- a-InGaZnO4 with a surface OH coverage of 6.9 per nm², butanethiol adsorbed, 1.16 nm² supercell: optB88-vdW//r2SCAN+rVV10 (remark: not checked against measurements; one patch of a glass that a learned potential made; the slab has a lower form) energy change on adsorption of the intact molecule (negative if bound) -1.04 eV
- amorphous SiO2 with 4.1 OH per nm², HfCl4 adsorbed on a full inhibitor layer of trimethoxy(phenyl)silane (bound by SiPh(OMe)3 + H* → SiC8H11O2* + CH4O; 2.1 per nm²), 1.45 nm² cell: transition-state theory on HSE06-D3(BJ)//r2SCAN+rVV10 (remark: not checked against measurements; one patch of a glass that a learned potential made; the slab has a lower form; with estimated vibrations) Arrhenius activation energy for molecular desorption (250 °C) 1.41 eV, log10(k_des/s⁻¹) for molecular desorption at 150 °C 1.9, log10(k_des/s⁻¹) for molecular desorption at 250 °C 5.2, log10(k_des/s⁻¹) for molecular desorption at 350 °C 7.3